First-principles data

Calculations on wurtzite AlN with Zn on 16.7% of the cation sites and Zr on 16.7% of the cation sites ((0001) film at -1% biaxial strain, one quasi-random Al32Zn8Zr8N48 cell) with r2SCAN+rVV10 yield a Bader charge of Zn (average) of 1.08 e.